DFT results

| Formula | Case | Method | Remark | Result |
|---|---|---|---|---|
| added Ir atom in a-HfSiO4 | q = +1, cell-to-cell mean | DFT (r2SCAN) | a learned potential made the glass | E_strain of the glass (transition state of migration) 1.93 eV |
| otherwise clean (110)-oriented GaAs surface | reaction CH3* + H* → CH4(g) (recombinative desorption) at two bonded surface atoms (Ga-CH3 and N-H), slab model with a 1.35 nm² lateral cell | ωB97M-V//r²SCAN+rVV10 | r2SCAN+rVV10 missed its lab check on barriers | Ea 2.26 eV; reverse reaction barrier relative to the adsorbed product state 1.48 eV |
| monoclinic zirconium(IV) oxide | yttrium on the zirconium site adjacent to the hydrogen interstitial (Y_{Zr}–H_{i}), charge +1, spin 1/2, about C1 symmetry, nucleus: O with 2 Zr at 2.03 to 2.10 Å and 1 Y at 2.16 Å, 2.74 Å from the atom with the most spin | PBEsol on HSE06 geometries | a lower, rearranged state exists | isotropic ¹⁷O hyperfine constant A_iso -1.53 MHz; ¹⁷O anisotropic HFCC A_aniso (A∥ = A_iso + 2A_aniso) -3.03 MHz; Voronoi atomic spin population ρ 0.018 electrons |
| α-cristobalite SiO2(101) with 4.9 single silanols per nm² | reaction O-H* + Si2Cl6 + NMe3 → O-Si(SiCl3)Cl2* + NMe3·HCl (first ligand exchange; SiCl3 = trichlorosilyl), 1.63 nm² cell | rev-vdW-DF2//r²SCAN+rVV10 | not checked against measurements; other bonds change too | reaction energy after byproduct desorption, relative to the separated reactants -1.16 eV; ΔE_rxn from separated reactants to products still adsorbed on the surface -2.53 eV; energy required to desorb the gaseous product 1.37 eV |
| otherwise clean GaN(10-10) | reaction H* + H* → H2(g) (recombinative desorption) at two bonded surface atoms (B-H and N-H), 1.32 nm² cell | transition-state theory on rev-vdW-DF2//r²SCAN+rVV10 | r2SCAN+rVV10 missed its lab check on barriers | log k (base 10, s⁻¹), 700 °C 3.9; log k (base 10, s⁻¹), 900 °C 5.5; log k (base 10, s⁻¹), 1100 °C 6.7 |
| In2O3 with an amorphous structure | O atom (bonded to 3 In; 3.75 Å from the defect) at an O vacancy holding two H (charge 0; as two H on metals; the missing O was bonded to 4 In; nearest metals In at 2.0 Å, In at 2.2 Å, In at 2.3 Å, In at 2.4 Å and In at 3.3 Å) | DFT (r2SCAN) | such values missed their lab check; a learned potential made the glass | electric quadrupole coupling constant C_Q of the O-17 nucleus 6.35 MHz; electric-field-gradient (EFG) asymmetry η 0.51 |
| reaction Ru(EtCp)(dmpd)* → Ru(cyclo[C(CH2CH3)CCHCHCH])(dmpd)* + H* on Ru(10-15) precovered with 5.9 CO per nm² | 1.69 nm² cell, dmpd: 2,4-dimethylpentadienyl | RPBE//rev-vdW-DF2 | the barrier may be too high, as the path starts above the reactants' lowest state; any barrier to entering the layer is left out | apparent activation barrier, referenced to the gas-phase reactant 2.46 eV |
| WOF4(gas) + 3 H2(gas) → W(solid) + H2O(gas) + 4 HF(gas) | - | rev-vdW-DF2 | this method missed its lab check, putting depositions too far uphill | ΔE_elec of reaction 2.08 eV; Gibbs reaction energy at 200 °C, all gases at 1 bar each 1.66 eV; Gibbs reaction energy at 300 °C, all gases at 1 bar each 1.48 eV; Gibbs reaction energy at 400 °C, all gases at 1 bar each 1.31 eV |